First-principles data

Compound & System & Method & Remark & Result \\
\hline
β-Si3N4(0001) with 6.0 NH2 and 6.0 NH per nm² & band of the Si-N stretch of NH2 bonded to Si (2 modes per cell) at the reacting site before the step N-H* + SiMe3Cl → N-SiMe2Cl* + CH4, 1.5 nm² cell & PBEsol & such values missed their lab check in r2SCAN+rVV10 & harmonic wavenumber (intensity-weighted mean) 826 cm-1 \\
SiO2(101) (α-cristobalite, 4.9 single silanols/nm²) & gain peak (mostly the C-O stretch of CO bonded to Mo; the 4th highest in wavenumber of 4 such) in the infrared difference spectrum (after less before, reacting groups only, field normal to the surface, 20 cm-1 line width) of the step Mo(CO)6 → Mo(CO)5* + CO, computational cell 1.6 nm² in area & r2SCAN+rVV10 & such values missed their lab check in r2SCAN+rVV10; the product may have lower forms & harmonic wavenumber 1974 cm-1 \\